DFT results

| crystal | space group | system | theory | lowest zone-center optical phonon frequency (negative if imaginary) [1/cm] |
|---|---|---|---|---|
| hcp palladium | P63/mmc, #194 | biaxial ε∥ = +1%, (10-10) plane | PET-OMAD-S (machine-learned potential) | 69.48 |